Ti2SSeTe2 [Imm2] / DFT (PBEsol) / cell volume per atom: 24 Å^3/atom
CsRbGeBr4 [I4mm], +1% biaxial strain in the (110) plane / DFT (PBEsol) (remark: doubtful) / static relative permittivity: 33
Zr2TiS3H3Cl3 [Cm] / HSE06+D3(BJ) / theoretical smallest direct gap: 2.604 eV / harmonic mean of the directional hole effective masses: 0.866 m_0 / isotropic shear modulus μ (Hill approximation): 34.43 GPa / E_VRH: 85.65 GPa / Poisson's ratio (Hill): 0.244
NbRhNi [I4mm] / OFR2 / heat of formation: -0.3 eV per atom
WCu2 [P6/mmm] / EAM (force field) / cell volume per atom: 14 Å^3/atom
SnC [P42/mnm] / r2SCAN meta-GGA / lowest zone-center optical phonon frequency (negative if imaginary): 49.78 cm⁻¹
WRu2Li [Fm-3m], using the WRu2Zn cell parameters / DFT (PBEsol) / λ_e-ph: 0.622 / electronic mean free path at room temperature: 3.964 nm
SrCaZnAs2 [Cmc21] / OFR2 (remark: doubtful) / effective mass of electrons: 0.14 m_0
RbKGaF5 [Pmmm] / AM05 (remark: doubtful: it includes the strain energy of another functional's geometry) / heat of formation: -2.7 eV per atom
ScPtPdIn [F-43m] / optB88-vdW / heat of formation: -0.9 eV per atom
Sr3SeO6 [R-3] / r2SCAN0 / theoretical smallest direct gap: 6.011 eV
ordered In0.6Ga0.4P0.4Sb0.6 [C2] / r2SCAN+D3(BJ)+SOC / heat of formation: -0.3 eV per atom
Tl2BaSn2Te4 [C2/m] / DFT (PBEsol) / heat of formation: -0.6 eV per atom
CClF3 [Cmc21], at a pressure of 8 GPa / rVV10 / cell volume per atom: 12 Å^3/atom
CuZnIn2 [P63/mmc] / r2SCAN+SOC / heat of formation: 0.1 eV per atom
AgAlGeSe2S2 [C2] / r2SCAN meta-GGA (remark: doubtful) / harmonic mean of the directional hole effective masses: 1.185 m_0
SnSi2Ge4C [Pm] / DFT (PBEsol) / ω_max(Γ) of the simulation cell: 624.1 cm⁻¹ / mixing energy relative to SnSi6C and SnGe6C in the Pm structure: 31.34 meV/atom
Ca2HfSnO6 [C2/m] / r2SCAN meta-GGA (remark: doubtful) / harmonic mean of the directional hole effective masses: 2.252 m_0
CGe3Si [Imm2] / r2SCAN+rVV10 / density of electronic states g(E) within roughly 0.2 eV on either side of the Fermi level: 0.046 states/eV per atom
LaRuIrB2 [I-4m2] / HSE06 hybrid DFT / cell volume per atom: 16 Å^3/atom
Hf2Mo [I4/mmm], on the lattice of Ti2Mo / r2SCAN+rVV10 / density of electronic states g(E) within roughly 0.2 eV on either side of the Fermi level: 1.210 states/eV per atom / average Fermi velocity: 3.936 10⁵ m/s
ordered SrZn0.5Cd1.5GeSi [C2] / HSE06 hybrid DFT / heat of formation: -0.3 eV per atom
TaW2Ru2 [I4/mmm] / r2SCAN+SOC / cell volume per atom: 16 Å^3/atom
MoGaOI4 [C2] / DFT-LDA / max. atomic spin moment m_s: 0.697 μB